Compound & Case & Functional & Remark & Mg 2p core-electron binding energy shift (ΔCEBE) relative to the pristine lattice [eV] & Mg 2p initial-state CLS vs. defect-free bulk [eV] & Final-state contribution to the Mg 2p core-level shift relative to the perfect crystal [eV] \\
\hline
MgO & F atom occupying an O lattice site, charge +1, atom: Mg with 5 O at 2.01 to 2.08 Å and 1 F at 2.21 Å, 2.2 Å from the defect & r²SCAN ΔSCF & such values missed their lab check, which had only other elements; the frozen core may make Mg's shifts 10 to 20% too large & 0.74 & 0.71 & 0.03 \\